When rhombohedral TlEuS2 [R-3m] is calculated with r2SCAN+rVV10, the atomic volume is 26.5 Å³ per atom.

When orthorhombic Sr2BiZnO5 [Cmc21] is calculated with r²SCAN, the product of resistivity and electron mean free path along the least favourable axis is 282 ×10⁻¹⁶ Ω m².

We ran r²SCAN on orthorhombic Li2Si2O5 [Pbcn] and found that its Li-site Vzz is -0.152 ×10²¹ V/m², its electric field gradient asymmetry η at the lithium nucleus is 0.87, its magnitude of the Li quadrupole coupling constant is 0.147 MHz, its position of the highest-frequency peak in the lithium NQR spectrum is 0.082 MHz, its Si-site Vzz is -3.68 ×10²¹ V/m² and its electric field gradient asymmetry η at the silicon nucleus is 0.20.

When orthorhombic YRuB2 [Pnma] is calculated with r²SCAN, the atomic volume is 12.4 Å³ per atom.